Simulation summary

Q: What does r2SCAN meta-GGA give for Fe2Co5Zn in I4/mmm, #139?
A: The N(E) within ~0.2 eV of EF is 0.456 states/eV per atom, the degree of spin polarisation around EF is -39.73 % and the largest atomic spin magnetic moment is 3.018 Bohr magnetons.